First-principles data

L21 ZrAu2In, neutral Au vacancy (V_Au), 32-atom cell | r2SCAN+SOC | density of states within about 0.4 eV of the Fermi energy: 0.322 states/eV per atom
In4NPAs2 (No. 25), In-site Sn (Sn_In) (next to 1 N), 1 in 16 | HSE (remark: doubtful: it includes the strain energy of another functional's geometry) | energy of substitution: 0.6 eV
Cs2ThCl6 (No. 225), (111) facet, 12.3 Å film | HSEsol | ionization potential: 8.0 eV
V2S3 (No. 167), (11-20) facet, 8.4 Å film | GGA-PBEsol | density of states within about 0.2 eV of the Fermi energy: 0.758 states/eV per atom | electron spin polarization in an energy window around E_F: 13.78 % | largest local magnetic moment (spin contribution): 0.915 μ_B
Al2Ga2N2PSb (No. 38) | GGA-PBEsol | density of states within about 0.4 eV of the Fermi energy: 0.172 states/eV per atom | E_mix (ref. Ga4N2PSb and Al4N2PSb, both Amm2): 7.437 meV atom⁻¹
Ca8Pt5Au (No. 82), neutral Pt vacancy (V_Pt) (site 1 of 2), 28-atom cell | GGA-PBEsol | density of states within about 0.4 eV of the Fermi energy: 0.412 states/eV per atom
Hf3Zr2N4 (No. 12), (110) facet, 6.0 Å film | r²SCAN | workfunction: 3.5 eV
Ca6Mg5Al (No. 12), neutral Ca vacancy (V_Ca) (next to 2 Al, 6 Ca and 6 Mg), 24-atom cell | r²SCAN | average outward breathing displacement of the defect's nearest neighbours: -0.351 angstrom | largest displacement of a host atom: 1.432 angstrom
ordered Sr0.7Ca0.3 (No. 12), Sr-site Sc (Sc_Sr) (site 3 of 4), 7.14% Sc | GGA-PBEsol | density of states within about 0.4 eV of the Fermi energy: 1.495 states/eV per atom
Hf2Rh2In (No. 127), (100) facet, 11.3 Å film | HSE (remark: doubtful: it includes the strain energy of another functional's geometry) | surface energy γ: 1.8 J/m2
Cd2SnSe4 (No. 82) | GGA-PBEsol | calculated bandgap energy: 0.6 eV
Sc6As2P3S (No. 2), Sc-site Y (Y_Sc) (next to 1 As, 3 P and 2 S), 1 in 18 | PET-OMat-S (machine-learned potential) | energy of substitution: -0.2 eV
MnB2GeO6 (No. 148) | PBEsol+DMFT | largest local d moment surviving at long times in the paramagnet: 4.876 μ_B | largest instantaneous d-shell moment m_inst: 4.888 μ_B
Nb6WPd (No. 139), (100) facet, 11.4 Å film | HSE | density of states within about 0.2 eV of the Fermi energy: 0.792 states/eV per atom
scheelite-type BaMoO4 (I41/a), (001) surface, 12.6 Å film | HSE | ionization potential: 8.0 eV
Sc5PtAu4 (No. 123), (110) facet, 4.7 Å film | r²SCAN | workfunction: 3.7 eV
ordered PbSe0.375S0.625 (No. 10) | HSE | absorption edge at α = 10 μm⁻¹: 1.880 eV | reflectivity at 589 nm: 42.84 % | 589 nm refractive index: 4.675 | k (589 nm): 0.711 | 193 nm refractive index: 0.784 | k (193 nm): 1.750
KZnSb (P-6m2), (11-20) surface, 6.7 Å film | PET-OMat-S (machine-learned potential) | surface energy γ: 0.3 J/m2
La2RuCo3 (P63/mmc) | GGA-PBEsol | calculated bandgap energy: 0.0 eV
La9Co2Sn3 (No. 164), neutral Sn vacancy (V_Sn) (site 1 of 2), 28-atom cell | r2SCAN+rVV10 | density of states within about 0.4 eV of the Fermi energy: 0.977 states/eV per atom
Mn2CoAl (No. 216), Co-site Rh (Rh_Co), 1 in 8 | r²SCAN | unit-cell parameter a: 5.933 angstrom | mean dopant–neighbour distance over the 8 closest atoms: 2.616 angstrom | change in cell volume per atom: 1.345 %
Au2InSn3 (No. 187), neutral Au vacancy (V_Au) (next to 2 Au and 6 Sn), 36-atom cell, from the pure elements | WC (remark: doubtful: it includes the strain energy of another functional's geometry) | formation energy: 0.6 eV
TiHg (P4/mmm), (110) surface, 12.7 Å film | r²SCAN | surface energy γ: 1.3 J/m2
Ta2Al (I41/amd), (001) surface, 6.5 Å film | r²SCAN | density of states within about 0.2 eV of the Fermi energy: 0.727 states/eV per atom